Computed values

1. ordered Cd0.375Hg0.125Zn0.5Se [R3m, #160], external pressure of 3 GPa: DFT (r2SCAN) hole effective mass mh* harmonically averaged over directions 0.324 m_0
2. chalcopyrite MgSiAs2, applied [100]–[001] shear of +0.75%: DFT (r2SCAN) median energy of optical transitions 4.536 eV, strain energy per atom 0.197 meV atom⁻¹, τ_shear 0.360 GPa
3. BaCoC2O6 [R-3m], spins alternating (10-11) planes: DFT (r2SCAN) net magnetic moment μ 0.0 μB/atom
4. K5AgO2Se [P4/mmm, #123], -1% [001] uniaxial strain: r2SCAN+rVV10 V/N 28 A^3/atom
5. AgNCO [R3m], on the lattice of NaNCO: DFT-PBEsol electron effective mass 0.69 m_0
6. CrSn4C5 [P3m1, #156]: PET-OMat-S (machine-learned potential) (remark: without LO-TO splitting) highest Γ-point phonon frequency 676 1/cm
7. TiPtS2Se2 [P-3m1, #164]: hybrid DFT (HSE06) computed Eg 0.4 eV
8. Ag2CdSiSe3Te [Cm], at 1 GPa: DFT-PBEsol (remark: doubtful: the gap is so narrow that the bands may be inverted) electron effective mass 0.07 m_0